DD-r2SCANH gives trigonal MgZn5Te6 [P3m1, trigonal] a calculated widest gap near the Fermi level of 2.523 eV and a calculated gap between filled and empty levels of 2.523 eV.

PET-OMat-S (machine-learned potential) gives the (001) face of orthorhombic Ti5VIr6 [Immm, orthorhombic] (6.1 Å film) a surface energy of 2.37 J/m2.

LDA predicts that SrY2Al9 [R-3m] has a density of states within about 0.4 eV of the Fermi level of 0.448 states/eV per atom.

r²SCAN predicts that tetragonal Hf2PdNi3Al2 [P-4m2, tetragonal] has a density of states within about 0.4 eV of the Fermi level of 0.607 states/eV per atom.

BEEF-vdW gives the (110) face of monoclinic cobalt pyrovanadate [C2/m, monoclinic] (9.8 Å film) a magnetic moment of 0.55 μB/atom.

MS1 predicts that Cu2Bi2HfO4SeS [Cmcm] has a calculated band gap of 0.56 eV.

PBEsol predicts that the (10-11) surface of VCo6Ge6 [P6/mmm] (11.2 Å film) has a mean distance to the nearest neighbour of 2.367 Å, a distance between the film's outermost nuclei of 10.09 Å and a shortest distance between two atoms of 2.242 Å.

r²SCAN gives Sn_Co in D019 WCo3 (1 in 18) a lattice constant a of 5.118 Å, a lattice constant c of 4.176 Å, a mean distance from the doped site to its 12 nearest neighbours of 2.638 Å and a change in volume per atom of 3.749 %.

BEEF-vdW predicts that Zn_Al^{0} (site 3 of 3) in tetragonal Ba2Ag3ZnAl4 [P-4m2, tetragonal] (30-atom cell, from the pure elements) (remark: doubtful: it includes the strain energy of another functional's geometry) has a formation energy of -0.01 eV.

HSE06 predicts that V_Li^{0} in hexagonal LiBaP [P63/mmc, hexagonal] (24-atom cell, from the pure elements) (remark: doubtful: it includes the strain energy of another functional's geometry) has a formation energy of 2.08 eV.

rVV10 predicts that V_Te^{0} (site 1 of 3) in triclinic Sb2SSeTe [P1, triclinic] (30-atom cell, from the pure elements) (remark: doubtful: it relaxed to a cell whose proportions differ from the given one's by over 8%) has a formation energy of 1.11 eV.

r2SCAN+rVV10 predicts that Co substituting for Ni in K3NiO2 [P41212] (1 in 4) has a net spin moment of the cell of 5 μB and a largest spin moment on one atom of 1.738 μB.

r²SCAN predicts that monoclinic HgIn2PbCl4 [C2/m, monoclinic] has a lattice constant a of 13.21 Å, a lattice constant b of 4.380 Å and a lattice constant c of 9.031 Å.

r2SCAN+rVV10 predicts that Fe_Cu (site 3 of 3) in trigonal Co4Ag5Cu3 [P3m1, trigonal] (16.7% Fe) has a density of states within about 0.4 eV of the Fermi level of 0.568 states/eV per atom, a spin polarisation near the Fermi level of -53.48 %, a net spin moment of the cell of 18.51 μB and a largest spin moment on one atom of 3.068 μB.

HSEsol predicts that the (101) face of tetragonal SrLa3Zn2 [P4/mmm, tetragonal] (7.2 Å film) (remark: doubtful) has a density of states within about 0.2 eV of the Fermi level of 0.998 states/eV per atom.

HSE06 predicts that the (001) face of orthorhombic RhNi3 [Pmmn, orthorhombic] (8.8 Å film) (remark: doubtful: the run may have ended in a false, metastable or unconverged electronic or spin state) has a work function of 4.69 eV.

DSH predicts that Rh_Cu in tetragonal BaCu2O2 [I41/amd, tetragonal] (1 in 12) has a net spin moment of the cell of 2 μB.

PBEsol predicts that Y_Sc (site 2 of 2) in monoclinic Sc6As5Te [C2/m, monoclinic] (1 in 18) has a density of states within about 0.4 eV of the Fermi level of 0.236 states/eV per atom.

PBEsol gives rhombohedral ordered Hf0.5Ti0.5N [R3m, rhombohedral] a density of states within about 0.4 eV of the Fermi level of 0.402 states/eV per atom.

rVV10 gives monoclinic PdP2S6 [C2, monoclinic] a formation energy of -0.28 eV/atom.

r2SCAN+SOC predicts that a neutral Pt vacancy (site 1 of 4) in Nb2Pt9Al [P4/mmm] (24-atom cell) has a density of states within about 0.4 eV of the Fermi level of 0.612 states/eV per atom.

MS0 gives the (10-10) face of trigonal Mg2Ir3Sb [P-3m1, trigonal] (15.3 Å film) (remark: doubtful: it includes the strain energy of another functional's geometry) a surface energy of 1.75 J/m2.

optB88-vdW gives CsCl-type ruthenium monosilicide [Pm-3m, cubic] a density of states within about 0.4 eV of the Fermi level of 0.158 states/eV per atom.

HSE06 predicts that the (001) face of orthorhombic manganese titanate [Pnma, orthorhombic] (10.2 Å film) (remark: not the ground state) has a magnetic moment of 1.00 μB/atom.

GAM gives the (100) surface of BaCoSi [P4/nmm] (7.8 Å film) a density of states within about 0.2 eV of the Fermi level of 0.782 states/eV per atom, a spin polarisation near the Fermi level of 22.93 % and a largest spin moment on one atom of 0.110 μB.

r²SCAN gives tetragonal Sc2NiAl8 [P4/mmm, tetragonal] a lattice constant a of 4.112 Å and a lattice constant c of 10.69 Å.

PET-OMat-S (machine-learned potential) predicts that tetragonal Cs3Au2Br [P4/mmm, tetragonal] has a formation energy of -0.85 eV/atom.

r²SCAN gives O substituting for P (site 3 of 3) in In2NP [Cm] (1 in 9) a calculated gap between filled and empty levels of 0.000 eV.

HSE03 predicts that the (0001) face of C40 titanium disilicide (6.5 Å film) (remark: doubtful: it includes the strain energy of another functional's geometry) has a surface energy of 2.07 J/m2.

HISS predicts that a (100) film of SrMnRhGe2 (about 8 Å thick, with Cu for the outermost Mn) has a calculated band gap of 0.00 eV.

PBEsol predicts that the (100) surface of FeCoPt [I4mm] (6.7 Å film) has a mean distance to the nearest neighbour of 2.395 Å, a distance between the film's outermost nuclei of 5.268 Å and a shortest distance between two atoms of 2.255 Å.

r²SCAN gives the (100) face of monoclinic Ga5P2As2Sb [C2, monoclinic] (17.9 Å film) a surface energy of 1.10 J/m2.